Compound & Theory & Remark & Electron barrier [eV] \\
\hline
4H-SiC covered by Nb$_{0.6}$Zr$_{0.4}$O$_{2.3}$ & r2SCAN with hybrid band edges & a learned potential made the glass; this method failed a lab check: barrier for electrons & -0.11 \\